| formula | symmetry | system | functional | result |
|---|---|---|---|---|
| NaYbFeO3 | C2/m | - | r2SCAN+U | orbital-resolved DOS at E_F for Yb 5d (eV⁻¹ per Yb atom) 0.005; orbital-resolved DOS at E_F for Yb 4f (eV⁻¹ per Yb atom) 1.06; orbital-resolved DOS at E_F for Fe 3d (eV⁻¹ per Fe atom) 0.90; orbital-resolved DOS at E_F for O 2p (eV⁻¹ per O atom) 0.042 |
| CaMg₈Al₄ | I4/mmm | - | r2SCAN meta-GGA | G-modulus 28.8 GPa; Young modulus 72.0 GPa; Poisson ratio (ν) 0.25; theoretical density 2.03 g/cm3; hydrostatic bulk modulus 48.5 GPa; universal anisotropy 0.09 |
| CuPuCl₄ | C2/c | - | r2SCAN+rVV10 | mean atomic volume 27 Å3/atom |
| C₂₀H₁₄MnO₁₀ | P1̄ | - | r2SCAN+rVV10 | N_v at room temperature 5.8e+20 cm⁻³; separation of the two highest valence bands in the VBM spin channel 0.46 eV; energy distance to the opposite-spin VBM 2.02 eV |
| KPbPuCl₆ | P4₂nm | - | r2SCAN+rVV10 | energy above the convex hull 84 meV per atom; cohesive energy 3.79 eV/atom; theoretical density 3.94 g/cm3; DFT+SOC formation energy -2.005 eV/atom |
| Ca₂YMgSe₄ | P2/m | - | r2SCAN meta-GGA | mean Bader effective charge Q_B of Ca 1.44 e; mean Bader effective charge Q_B of Y 1.80 e; mean Bader effective charge Q_B of Mg 1.69 e; mean Bader effective charge Q_B of Se -1.59 e |
| KCuPaSe3 | Cmcm | - | r2SCAN+rVV10 shifted to the HSE06 gap | long-wavelength limit of the optical refractive index n_∞ 2.38; optical dielectric constant 5.69; refractive index at a wavelength of 589 nm 2.59; long-wavelength Δn 0.232; birefringence value (Δn) at λ = 589 nm 0.390; lowest photon energy with direct absorption coefficient α_dir ≥ 1 μm⁻¹ 2.17 eV |
| Mg₃Pd₁₂Sn | P4/mmm | - | r2SCAN meta-GGA | Mg–Pd nearest-neighbor distance 2.77 Å; nearest-neighbour Pd–Pd distance 2.77 Å; Pd–Sn nearest-neighbor distance 2.80 Å |
| Ta6MnAl6 | R-3m | - | r2SCAN meta-GGA | Ta 5d electron count per atom (filled states) 4.1; E_F-referenced center of mass of the occupied Ta 5d partial DOS -2.17 eV; Mn 3d electron count per atom (filled states) 5.8; E_F-referenced center of mass of the occupied Mn 3d partial DOS -2.49 eV; Al 3p electron count per atom (filled states) 2.4; E_F-referenced center of mass of the occupied Al 3p partial DOS -3.93 eV |
| La4C2N5 | C2/m | - | r2SCAN meta-GGA | ε_2 at 3 eV excluding the intraband (Drude) term 5.0; ε_2 at 5 eV excluding the intraband (Drude) term 6.4 |
| Sc₆ZnGa₃ | P2₁/m | - | r2SCAN meta-GGA | orbital-resolved DOS at E_F for Sc 3d (eV⁻¹ per Sc atom) 0.91; orbital-resolved DOS at E_F for Zn 3d (eV⁻¹ per Zn atom) 0.024; orbital-resolved DOS at E_F for Ga 4s (eV⁻¹ per Ga atom) 0.013; orbital-resolved DOS at E_F for Ga 4p (eV⁻¹ per Ga atom) 0.24 |
| Ba₂CuMgMn₂F₁₄ | P1̄ | - | r2SCAN+U | N_v at room temperature 5.5e+20 cm⁻³; separation of the two highest valence bands in the VBM spin channel 0.12 eV; energy distance to the opposite-spin VBM 0.93 eV |
| Li₂ZrTiRh₂Sn₂ | P4̄m2 | - | r2SCAN meta-GGA | in-plane (ab) electron effective mass 2.5 m_0; electron m* (∥ c) 1.8 m_0 |
| Ta₂RhSi₂ | C2/m | - | r2SCAN meta-GGA | ΔH_f -0.7 eV/atom |
| LaZrIn₂ | Pmmm | - | r2SCAN meta-GGA | N(E_F) 0.58 per eV per atom |
| Pa2VF11 | C2/c | - | r2SCAN meta-GGA | mean Pa Bader volume 16.8 Å3; mean V Bader volume 9.4 Å3; mean F Bader volume 15.8 Å3 |
| CaRh₂In₂ | P4/mbm | - | r2SCAN meta-GGA | ΔH_f -0.5 eV/atom |
| Dy₄Si₂O₇S₃ | I4₁/amd | - | r2SCAN meta-GGA | in-plane (ab) electron effective mass 2.0 m_0; electron m* (∥ c) 1.0 m_0 |
| BaMg6Ga2 | P4/mmm | - | r2SCAN meta-GGA | σ_abs/V for a small spherical nanoparticle in water at λ = 400–700 nm 13 μm²/μm³; σ_abs/V for a small spherical nanoparticle in water at λ = 700–1350 nm 3.7 μm²/μm³ |
| DyPt₂Ge₂ | P4/nmm | - | r2SCAN meta-GGA | width of the energy range where the principal components of Re ε differ in sign 0.00 eV; average interband ε₂ between 800 and 2500 nm 28 |
| Ca3SbP | Pmma | 121Sb Mössbauer spectrum | r2SCAN+rVV10 | isomer shift (IS) at the Sb site relative to InSb 1.52 mm/s; signed quadrupole coupling constant (QCC) of Sb -3.97 mm/s; V_zz at the Sb nucleus 9.05 ×10²¹ V/m²; η_Q(Sb) 0.92 |
| Ta₂Nb₅W | I4/mmm | - | r2SCAN meta-GGA | N(E_F) 1.18 per eV per atom |
| Y₂Ni₃AgSi₄ | P4̄m2 | - | r2SCAN meta-GGA | ρλ along the worst axis 20.8 ×10⁻¹⁶ Ω m² |
| Ba₃GaS₄Cl | Pnma | - | r2SCAN + SOC | valence-band spin splitting 0.00 meV; valence-band spin-splitting coefficient α 0.00 eV Å; spin splitting Δ_CB 0.00 meV; k-linear conduction-band spin-splitting coefficient 0.00 eV Å |